[LDA] TiSnS4 (space group C2/m), sheet, 3 layers: work function = 6.53 eV
[PBEsol] TaNbC2 (space group P-6m2), (11-20) surface, 4.6 Å film: work function = 3.59 eV
[PBE] CoFe, (010)-oriented film, film thickness ~10 Å, {110}-oriented with respect to the parent cubic axes, Ti in place of the outermost Fe: work function = 4.28 eV
[LDA] RuNiSi2 (space group Pmn21, orthorhombic), (010) surface, thickness t = 10.9 Å: work function = 4.75 eV